At the r²SCAN molecular dynamics level, the recoil ejection of Al from the surface of aluminum (110) (clean starting surface, added oxygen coverage 6.7 nm⁻²) (Al pushed directly away from the surface along its normal, 7 Al-Al and 4 Al-O bonds holding it, 1.75 Å beneath the uppermost atom, 0.90 nm² cell at 0 K) (remark: not checked against measurements) shows an outward kinetic energy of the emitted aluminum atom far from the surface, estimated for a recoil of 8.683 eV of 0.48 eV, an outward kinetic energy of the emitted aluminum atom far from the surface, estimated for a recoil of 8.885 eV of 0.64 eV and an outward kinetic energy of the emitted aluminum atom far from the surface, estimated for a recoil of 12.91 eV of 4.24 eV.